DFT results

rev-vdW-DF2 on r2SCAN+rVV10 geometries gives the reaction Si-O + H2O → Si-OH + H-O of one molecule with one Si-O bond in amorphous-phase SiO2 (avg. over 3 typical bond sites) (remark: barely checked against measurements; a learned potential made the glass; probably about 0.2 eV too low, to judge by coupled cluster on molecules) a transition-state energy (relative to the free gas and the empty glass) of 1.22 eV and an activation barrier (from the molecule's lowest state beside the bond) of 1.56 eV. transition-state theory on optB88-vdW//r2SCAN+rVV10 (no better than guessing on published processes) predicts that the initial uptake of MoCl5 after the inhibitor ethanol (100 Pa; a layer with a one-molecule gap in each cell wherever it stays) on bare Mo(110) vs. a-Ta2O5 (4.7 OH/nm²) (P_prec = 10 Pa) (remark: r2SCAN+rVV10 missed its lab check on sticking probabilities; first steps on ideal surfaces, not a film's selectivity; one patch of a glass that a learned potential made; the limits are for a further step that takes 1 s or no time; the slab has a lower form; this approach missed its lab check on selectivity; uptake on Mo(110) is rough; uptake on Ta2O5 is rough) has a lower limit of log10 of the uptake rate on Mo(110) over that on Ta2O5 (250 °C) of 1.6 and a upper limit of log10 of the uptake rate on Mo(110) over that on Ta2O5 (250 °C) of 2.6. PBE0-D3(BJ)//ωB97X-D3(BJ) predicts that the gas-phase dissociative electron attachment e⁻ + AlHEt → AlH + C2H5⁻ (remark: not checked against measurements) has a thermochemical threshold energy at 0 K of 2.19 eV. optB88-vdW//rev-vdW-DF2 gives the step in which adsorbed Al(CH3)2ClF and adsorbed IrF5 react to give adsorbed Ir(CH3)F5 and adsorbed Al(CH3)ClF on Al/Ir-terminated IrAl(110) (remark: the same calculation in rev-vdW-DF2 missed its lab check; only an estimate, as no saddle converged) an activation barrier from the separately adsorbed reactants of 1.68 eV. ωB97M-V/SMD//B3LYP-D4 with no outer waters and a literature proton hydration energy predicts that the deprotonation of [Co(NH3)(H2O)5]²⁺ in water to give [Co(NH3)(OH)(H2O)4]⁺ and H⁺ (remark: this method missed its lab check; the method's mean absolute error on like measurements is 4.1 log units; a structure keeps a stray imaginary mode) has a pKa at 25 °C of 8.5 and a standard Gibbs energy of reaction at 25 °C of 48.6 kJ/mol. HSE06 gives O_i near the a-HfO2/a-In3GaZn2O8 interface (in amorphous HfO2, 2.8 Å away from interface 1, relaxed coordination 3 × Hf + 1 × O in charge state +2 and 3 × Hf in charge state -2) (remark: one site in one model; includes a wider rearrangement of the stack; the defect moves or rebonds away from this site; this method missed its lab check; includes rebonding) a mass-weighted displacement ΔQ between the charge states (0/-2) of 12.4 amu^½ Å. rev-vdW-DF2//r2SCAN+rVV10 gives the reaction Si2H6(g) + Cl* → SiH3* + SiH3Cl(g) (exchange with a surface group; the two bonds swap partners) at a surface Ge atom next to Ge on Cl/Si(001)-(2×1) (lateral cell area of 2.36 nm²) (remark: not checked against measurements; includes a rearrangement after desorption) a desorption energy of the gaseous product of -0.18 eV. r2SCAN predicts that C on Si's site with added H near the interface of SiO2 on the polar faces of 4H-SiC (0.8 Å into the 4H-SiC from interface 1, the Si face, (0001), of 4H-SiC against SiO2) (remark: one site in one model; a metastable level in HSE06; the passivant doesn't stay bonded at the defect; includes a wider rearrangement of the stack; its depth differs with its charge; the same calculation in HSE06 missed its lab check) has a transition level above valence band of 4H-SiC (+3/+2) of 0.45 eV. optB88-vdW//rev-vdW-DF2 predicts that the reaction Al(CH3)(Cp)* → Al(CH3)* + (Cp)* on Al-terminated RuAl(100) (remark: this method puts whole depositions too far uphill) has a reaction energy (each species adsorbed separately) of 0.35 eV. r2SCAN gives an O atom (bonded to 1 Ga and 3 Zn; 3.31 Å from the defect) at an O vacancy holding one H (charge -1; as H on metal; the missing O was bonded to 1 In, 1 Ga and 2 Zn; nearest metals Zn at 1.6 Å, In at 1.6 Å, Zn at 2.1 Å, Zn at 2.4 Å and Ga at 2.9 Å) in amorphous 1:1:4 indium-gallium-zinc oxide (remark: not checked against measurements; a learned potential made the glass; it may ionize in a larger cell; metals trap two of the electrons, and in HSE06 such forms are almost never as stable as charge +1; without the cell's charged background, about 0.2 eV higher per unit of positive charge; with the core hole its sign may differ) an initial-state O 1s binding-energy shift (relative to its element's mean in the defect-free film) of 0.60 eV and an initial-state O 1s binding-energy shift (relative to the same atom without the defect) of 0.12 eV. PBEsol ΔSCF on r2SCAN+rVV10 geometries predicts that a surface Mo atom (bonded to O and 10 Mo, and to I of the adsorbate; 1.1 Å below the adsorbate-free surface's top heavy atom; one of 4 alike) beside intact adsorbed HfI4 on p(2×1)-O/Mo(110) (0.5 ML, threefold hollow) (at a coverage of 0.89/nm²) (remark: its lab check passed, but had no case like this) has a core-level Mo 3d5/2 binding energy (from the Fermi level, calibrated to one measured line) of 227.98 eV and a core-level Mo 3d5/2 binding-energy shift (relative to the substrate's own line) of 0.09 eV. PBEsol gives Mo1 P4 (C2/c) (DFT-r2SCAN optimised structure, a_0 < c_0 < b_0) a mean Fermi velocity of 3.62 ×10⁵ m/s.